DFT results

ordered In0.5Al0.5P (P-4m2), Ag-for-In substitution (Ag_In) by HSE06 hybrid DFT → zero-phonon transition energy for electron capture by the q = -1 defect 1.25 eV, reorganization energy for electron capture by the q = -1 defect 0.17 eV, mean phonon energy ħω for electron capture at q = -1 37 meV, HR factor S, lower limit (e⁻ capture, charge state -1) 4.6, classical activation energy for non-radiative electron capture by a centre of charge -1 1.74 eV, luminescence band maximum for radiative capture of an electron by the defect with charge -1 1.09 eV
gas-phase protolysis RuCp2 + CH3C(O)OH → Ru(CH3C(O)O)Cp + CpH by ωB97X-D3(BJ) → bond length r(Ru–C) (reactant 1, reacting bond) 2.17 angstrom, Ru-C Mayer BO (reacting bond, reactant 1) 2.44, Hirshfeld charge of Ru in the first reactant 0.30 e, d(H–O) of the reacting bond in the second reactant 0.97 angstrom, MBO of the reacting H–O bond in reactant 2 0.95
β-Si3N4(10-10) (4.5 NH2/nm², 4.5 NH/nm²) after Br substitution of 1.5 NH2/nm², 1.32 nm² cell by r2SCAN+rVV10 (remark: from a provisional projection) → average Br–Si ICOHP of added Br bonded to 1 Si -5.79 eV, ICOBI_avg (Br–Si) for added Br with 1 Br–Si bonds 0.77
Ti(N(CH3)2)2Cl2 adsorbed on Si-terminated C54-TiSi2(111) precovered with 5.1 I per nm², 1.36 nm² cell by rev-vdW-DF2 (remark: this method missed its lab check on clean surfaces) → energy of adsorption (negative = exothermic) -0.62 eV
F at the (11-23)[1-100] symmetric tilt grain boundary in hcp Ru, substituting for Ru, 3.63 solute atoms per nm² by LAK + Landauer transport (remark: the same calculation in r2SCAN missed its lab check on pure metals' clean boundaries; the solute changed the boundary's structure; may not be converged) → RA_doped − RA_clean 0.167 fΩ m², resistance–area product (RA) 0.824 fΩ m², average electron reflection coefficient 59.0 %, specific Landauer conductance (per unit area) 0.7160 ×10¹⁵ S/m²
In(acac)3 adsorbed on hydroxylated bixbyite In2O3(111), with 3.4 bridging OH per nm², coverage 0.56 per nm², intact by rev-vdW-DF2//r2SCAN+rVV10 (remark: not checked against measurements; partly dissociated, with a bond stretched by over 18%; a bond of the surface opens) → adsorption energy, defined as E(adsorbate/surface) − E(surface) − E(free adsorbate) -1.68 eV
amorphous In-Ga-O with In:Ga = 1:5, O atom (bonded to 1 In and 2 Ga; 3.88 Å from the defect) at an O vacancy (charge +2; the missing O was bonded to 3 Ga; nearest metals Ga at 1.8 Å, Ga at 2.0 Å, Ga at 2.3 Å, Ga at 2.5 Å and Ga at 3.2 Å) by LAK on r2SCAN geometries (remark: such values missed their lab check; a learned potential made the glass; includes a lasting rearrangement of the glass) → ¹⁷O C_Q 4.01 MHz
bare wurtzite ZnO(10-10), C atom (in C5H7O2; bonded to 3 H and C; one of 2 alike) of reacted acetylacetone (enol) (split into C5H7O2 (on Zn) and H (on O)), coverage 0.75 per nm² by HSE06 ΔSCF on r2SCAN+rVV10 geometries (remark: not checked against measurements; other products may be lower) → C 1s binding energy shift referenced to gas-phase 2,4-pentanedione (C bonded to 3 H and C), mean over 2 such atoms -0.73 eV
amorphous Ga-Zn-O with Ga:Zn = 5:1, Ga atom (with a share of the trapped electrons; neighbours O at 1.91, 1.91 and 1.92 Å; nearest metal Zn at 2.48 Å; 1.78 Å from the defect) at an O vacancy holding one H (charge -1; as H on metal; the missing O was bonded to 2 Ga and 2 Zn; nearest metals Zn at 1.6 Å, Ga at 1.8 Å, Ga at 2.1 Å, Zn at 2.2 Å and Ga at 3.2 Å) by r2SCAN meta-GGA (remark: such values missed their lab check; a learned potential made the glass; metals trap two of the electrons) → C_Q(⁷¹Ga) -24.0 MHz, η (EFG) 0.83
Cu (Fm-3m), solute Pb on the (111) surface, unreconstructed, with the A step (close-packed, with a square microfacet), on the vicinal (557) surface with terraces 12.4 Å wide, one Pb per 7.6 Å of step by r2SCAN+rVV10 on rescaled PBEsol geometries (remark: this method missed its lab check; sensitive to the k-mesh) → step binding energy (most stable step site vs. most stable terrace site, positive if the step is favored) 0.34 eV, change in step formation energy per unit length when Pb moves from a terrace site to a step site -45 meV/Å, base-10 logarithm of the occupation of the most favourable step site relative to the most favourable terrace site (dilute Boltzmann approximation, 25 °C) 5.8, base-10 logarithm of the occupation of the most favourable step site relative to the most favourable terrace site (dilute Boltzmann approximation, 200 °C) 3.6, base-10 logarithm of the occupation of the most favourable step site relative to the most favourable terrace site (dilute Boltzmann approximation, 400 °C) 2.6
Al3Cu2 (P-3m1), freestanding nanowire (growth direction [0001], diameter 1.09 nm), 32 atoms per repeat, as Al19Cu13 by PBEsol on rescaled r2SCAN geometries (remark: this method missed its lab check on elements' work functions) → work function 4.46 eV
monoclinic hafnium oxide, Sn–H defect pair (Sn_Hf–H_i), net spin 1 μB at charge 0 and 0 μB at charge -1, in a metastable form at charge 0 by HISS (remark: one charge is never the lowest (negative U); it has rearranged away from the named sites; such values missed their lab check) → vertical transition energy for radiative electron capture, initial charge state 0 1.30 eV, vertical photoionisation energy for electron release from charge state -1 5.16 eV
OsSi (Pm-3m), free-standing 2.97 nm thick (111) film, 35 atomic layers, both faces Si-terminated, 300 K, current along [10-1] by r2SCAN meta-GGA (remark: not checked against measurements) → Sharvin conductance per unit width with EF shifted by -0.2 eV 13.8 G₀/nm, Sharvin conductance per unit width with EF shifted by -0.1 eV 13.5 G₀/nm, Sharvin conductance per unit width with EF shifted by +0.1 eV 14.7 G₀/nm, Sharvin conductance per unit width with EF shifted by +0.2 eV 13.1 G₀/nm
amorphous In-Ga-O with In:Ga = 3:1, O atom (neighbours In at 2.09 Å (which has 5 O), In at 2.11 Å (6 O), In at 2.27 Å (6 O), In at 2.40 Å (6 O); 2.71 Å from the defect) at interstitial H (charge -1; as H on metal; nearest metals Ga at 1.6 Å, In at 2.4 Å, In at 3.1 Å, In at 3.3 Å and Ga at 3.6 Å) by LAK on r2SCAN geometries (remark: such values missed their lab check; a learned potential made the glass; usually not the lowest form at this charge; includes a lasting rearrangement of the glass) → ¹⁷O C_Q -1.91 MHz, η (EFG) 0.68
Br-terminated Ge(100)-(2×1) (one Br per dimer atom), etch step (*Ge)2(*GeBr)GeBr + HCl(g) → (*Ge)2GeBrCl + *GeHBr (HCl breaking the Ge-Ge dimer bond), 1.28 nm² cell by r2SCAN+rVV10 → change Δp in the outward component of the cell's electric dipole moment from the starting surface to the activated complex 0.03 e Å, partial atomic charge (Hirshfeld) of the reacting Cl in the transition structure -0.01 e, partial atomic charge (Hirshfeld) of the reacting H in the transition structure 0.01 e, Δμ⊥ per cell (initial surface → adsorbed products, outward positive) -0.03 e Å
In-Ga-Zn oxide (amorphous, 1:4:1 metal atomic ratio), Zn atom (bonded to 4 O; 3.94 Å from the defect) at interstitial H (charge -1; as H on metal; nearest metals Ga at 1.6 Å, Zn at 1.8 Å, Ga at 2.8 Å, Ga at 2.9 Å and In at 3.1 Å) by HSE06 on r2SCAN geometries (remark: such values missed their lab check; a learned potential made the glass; usually not the lowest form at this charge; includes a lasting rearrangement of the glass) → nuclear quadrupole coupling constant C_Q of ⁶⁷Zn 27.5 MHz
In-Ga-Zn oxide (amorphous, 5:1:3 metal atomic ratio), Zn atom (bonded to 4 O; 3.42 Å from the defect) at interstitial H (charge -1; as H on metal; nearest metals In at 1.8 Å, In at 1.9 Å, Zn at 2.7 Å, Zn at 3.4 Å and In at 3.4 Å) by LAK on r2SCAN geometries (remark: such values missed their lab check; a learned potential made the glass; usually not the lowest form at this charge; includes a lasting rearrangement of the glass) → nuclear quadrupole coupling constant C_Q of ⁶⁷Zn -18.4 MHz
interstitial H in amorphous In-Ga-Sn-Zn oxide (In:Ga:Sn:Zn = 2:1:1:2), mean over O sites bonded to 2 In + 2 Zn by r2SCAN meta-GGA (remark: a learned potential made the glass; not checked against measurements) → ΔE relative to the O-site average, q = +1 -0.12 eV
the reaction AlH3(N(CH3)3)* → AlH3* + N(CH3)3* on Ir(111) precovered with 6.8 Cl per nm², 1.03 nm² cell by harmonic transition-state theory on optB88-vdW//rev-vdW-DF2 (remark: the same calculation in rev-vdW-DF2 missed its lab check on clean surfaces' barriers; only an estimate, as no saddle converged; may be too fast, as any rise to the separated fragments isn't counted) → common logarithm of the reaction probability per surface collision from the gas phase at 300 °C, layer blocking not included 0.0
hydroxylated (0001) surface of α-Al2O3 with a bridging OH density of 15.3 nm⁻², C atom (bonded to 2 H, C and Al; one of 3 alike) of intact adsorbed Al(iBu)3, coverage 0.73 per nm² by PBEsol ΔSCF on r2SCAN+rVV10 geometries (remark: its lab check passed, but had no case like this) → BE(C 1s) relative to E_vac of the surface prior to adsorption (single-line experimental calibration) 287.44 eV
reduced-density amorphous InGaZnO4 (ρ = 5.24 g cm⁻³), O atom (bonded to 2 In and 1 Ga; 2.60 Å from the defect) at an O vacancy with one H 2.5 Å away (charge -1; as H on metal; the missing O was bonded to 1 In and 2 Zn; the metals nearest to the vacant site are Zn at 1.2 Å, In at 1.9 Å, Zn at 2.8 Å, Ga at 3.1 Å and Ga at 3.4 Å) by r2SCAN meta-GGA (remark: such values missed their lab check; a learned potential made the glass; metals trap two of the electrons, and in HSE06 such forms are almost never as stable as charge +1) → ¹⁷O C_Q 3.94 MHz, η (EFG) 0.75
additional O atom in a-W2C, in one cell, at the most stable site, with nearby atoms W 2.08, W 2.14, W 2.14, W 2.15 Å away by r2SCAN meta-GGA (remark: a learned potential made the glass) → ω_min of the three O vibrational modes in the frozen-host approximation 448 1/cm, O local vibrational mode (LVM) frequency (middle of three, fixed host) 489 1/cm, ν_max of the three O modes (host fixed) 532 1/cm
non-polar orthorhombic (Pbcn) HfO2 with Si on 3.12% of the cation sites and Sn on 3.12% of the cation sites, stress-free, one quasi-random Hf30SiSnO64 cell by r2SCAN meta-GGA (remark: not checked against measurements) → computed band gap Eg (counting any defect levels) 4.8 eV
reaction I2* → 2 I* on Mo/Si-terminated tetragonal MoSi2(110) by harmonic transition-state theory on r2SCAN+rVV10//rev-vdW-DF2 (remark: the same calculation in rev-vdW-DF2 missed its lab check on barriers; no saddle, as the path falls straight to the products; a reactant or product has no intact minimum) → log10 of the backward rate constant in site⁻¹ s⁻¹ at 300 °C and unit coverages -5.8